Computed values

1. silver mercury indium selenide (AgHg₂InSe₄) (I-42m), -2% (001) biaxial strain: DFT-PBEsol lowest zone-center optical phonon frequency (negative if imaginary) 22.14 1/cm
2. TeP2O6F2 (P-3), +0.5% biaxial strain in the (0001) plane: HSE06+D3 a 5.239 Å, cell parameter along the c axis 6.770 Å, density ρ 3.338 g/cm^3, average nearest-neighbor distance ⟨dNN⟩ 1.574 Å, distance from tellurium to the closest atom in its first coordination shell 2.135 Å, largest Te–ligand distance in the first coordination shell 2.135 Å